the Bethe-Salpeter equation (on r2SCAN's bands) predicts that scheelite-type sodium lanthanum tungstate (space group No. 82) (gap: HSE06) has a binding energy of the lowest singlet exciton by the Bethe-Salpeter equation of 1.626 eV, a height of the first bright exciton above the lowest singlet of 388 meV, a separation of the lowest singlet from the first that isn't dark of 172 meV, a total oscillator strength of the first bright exciton of 0.53 per nm³, a best-polarised oscillator strength of the first bright exciton of 1.6 per nm³ and a height of the lowest singlet exciton above the lowest triplet of 178.0 meV.
the Bethe-Salpeter equation (on r2SCAN's bands) predicts that α-selenium(IV) oxide has a binding energy of the lowest singlet exciton by the Bethe-Salpeter equation of 1.109 eV, a height of the first bright exciton above the lowest singlet of 19 meV, a separation of the lowest singlet from the first that isn't dark of 19 meV, a total oscillator strength of the first bright exciton of 3.64 per nm³, a best-polarised oscillator strength of the first bright exciton of 10.9 per nm³ and a height of the lowest singlet exciton above the lowest triplet of 565.3 meV.
the Bethe-Salpeter equation (on r2SCAN's bands) predicts that KScOF$_{2}$ (space group No. 123) has a binding energy of the lowest singlet exciton by the Bethe-Salpeter equation of 1.519 eV, a height of the first bright exciton above the lowest singlet of 114 meV, a separation of the lowest singlet from the first that isn't dark of 114 meV, a total oscillator strength of the first bright exciton of 0.14 per nm³, a best-polarised oscillator strength of the first bright exciton of 0.2 per nm³ and a height of the lowest singlet exciton above the lowest triplet of 46.5 meV.
the Bethe-Salpeter equation (on r2SCAN's bands) gives Ti2O3(OH)2·2H2O (space group Fmm2) a binding energy of the lowest singlet exciton by the Bethe-Salpeter equation of 1.170 eV, a height of the first bright exciton above the lowest singlet of 81 meV, a separation of the lowest singlet from the first that isn't dark of 81 meV, a total oscillator strength of the first bright exciton of 2.81 per nm³, a best-polarised oscillator strength of the first bright exciton of 8.4 per nm³ and a height of the lowest singlet exciton above the lowest triplet of 218.9 meV.
the Bethe-Salpeter equation (on r2SCAN's bands) gives hurlbutite (CaBe$_{2}$(PO$_{4}$)$_{2}$) (gap: G0W0) a binding energy of the lowest singlet exciton by the Bethe-Salpeter equation of 0.947 eV, a separation of the lowest singlet from the first that isn't dark of 156 meV and a height of the lowest singlet exciton above the lowest triplet of 69.3 meV.
the Bethe-Salpeter equation (on r2SCAN's bands) predicts that RbTl$_{2}$TaSe$_{4}$ (space group No. 121) has a binding energy of the lowest singlet exciton by the Bethe-Salpeter equation of 0.314 eV and a height of the lowest singlet exciton above the lowest triplet of 225.7 meV.
the Bethe-Salpeter equation (on r2SCAN's bands) predicts that K2ZrS3 (space group Cmc21) (gap: G0W0) has a binding energy of the lowest singlet exciton by the Bethe-Salpeter equation of 0.690 eV, a separation of the first bright exciton from the lowest singlet of 0.000 meV, a total oscillator strength of the first bright exciton of 0.47 per nm³, a best-polarised oscillator strength of the first bright exciton of 1.4 per nm³ and a height of the lowest singlet exciton above the lowest triplet of 72.0 meV.
the Bethe-Salpeter equation (on r2SCAN's bands) gives CsTaB$_{6}$O$_{12}$ (space group No. 148) (gap: G0W0) a binding energy of the lowest singlet exciton by the Bethe-Salpeter equation of 2.209 eV, a height of the first bright exciton above the lowest singlet of 159 meV, a separation of the lowest singlet from the first that isn't dark of 159 meV, a total oscillator strength of the first bright exciton of 0.19 per nm³, a best-polarised oscillator strength of the first bright exciton of 0.3 per nm³ and a height of the lowest singlet exciton above the lowest triplet of 202.8 meV.
the Bethe-Salpeter equation (on r2SCAN's bands) predicts that elpasolite K$_{2}$NaScF$_{6}$ has a binding energy of the lowest singlet exciton by the Bethe-Salpeter equation of 3.623 eV, a height of the first bright exciton above the lowest singlet of 297 meV, a total oscillator strength of the first bright exciton of 0.76 per nm³ and a height of the lowest singlet exciton above the lowest triplet of 220.4 meV.
the Bethe-Salpeter equation (on r2SCAN's bands) predicts that Rb$_{2}$O$_{2}$ (rubidium peroxide) (space group No. 71) has a binding energy of the lowest singlet exciton by the Bethe-Salpeter equation of 1.471 eV, a height of the first bright exciton above the lowest singlet of 168 meV, a separation of the lowest singlet from the first that isn't dark of 0.000 meV, a total oscillator strength of the first bright exciton of 0.26 per nm³, a best-polarised oscillator strength of the first bright exciton of 0.8 per nm³ and a height of the lowest singlet exciton above the lowest triplet of 934.5 meV.
the Bethe-Salpeter equation (on r2SCAN's bands) gives RbNaO (space group No. 129) a binding energy of the lowest singlet exciton by the Bethe-Salpeter equation of 0.514 eV, a height of the first bright exciton above the lowest singlet of 0.000 meV, a total oscillator strength of the first bright exciton of 1.85 per nm³ and a best-polarised oscillator strength of the first bright exciton of 2.8 per nm³.
the Bethe-Salpeter equation (on r2SCAN's bands) predicts that Na$_{2}$InNbS$_{4}$ (space group No. 121) has a binding energy of the lowest singlet exciton by the Bethe-Salpeter equation of 0.196 eV and a height of the first bright exciton above the lowest singlet of 29 meV.
the Bethe-Salpeter equation (on r2SCAN's bands) predicts that (PCl4)(TeCl5) (space group P4/n) (gap: HSE06) has a binding energy of the lowest singlet exciton by the Bethe-Salpeter equation of 0.772 eV, a height of the first bright exciton above the lowest singlet of 24 meV, a separation of the lowest singlet from the first that isn't dark of 24 meV, a total oscillator strength of the first bright exciton of 0.29 per nm³, a best-polarised oscillator strength of the first bright exciton of 0.9 per nm³ and a height of the lowest singlet exciton above the lowest triplet of 332.1 meV.
the Bethe-Salpeter equation (on r2SCAN's bands) gives Sr$_{2}$ZnWO$_{6}$ (strontium zinc tungstate) (space group No. 225) a binding energy of the lowest singlet exciton by the Bethe-Salpeter equation of 1.084 eV, a height of the first bright exciton above the lowest singlet of 239 meV, a total oscillator strength of the first bright exciton of 2.33 per nm³ and a height of the lowest singlet exciton above the lowest triplet of 350.7 meV.
the Bethe-Salpeter equation (on r2SCAN's bands) predicts that Hg$_{2}$SO$_{4}$ (mercury(I) sulfate) (space group No. 5) has a binding energy of the lowest singlet exciton by the Bethe-Salpeter equation of 0.475 eV, a height of the first bright exciton above the lowest singlet of 0.000 meV, a total oscillator strength of the first bright exciton of 0.81 per nm³ and a height of the lowest singlet exciton above the lowest triplet of 441.3 meV.
the Bethe-Salpeter equation (on r2SCAN's bands) gives CaGaBr$_{3}$ (space group No. 148) a binding energy of the lowest singlet exciton by the Bethe-Salpeter equation of 0.567 eV, a separation of the lowest singlet from the first that isn't dark of 26 meV and a height of the lowest singlet exciton above the lowest triplet of 582.1 meV.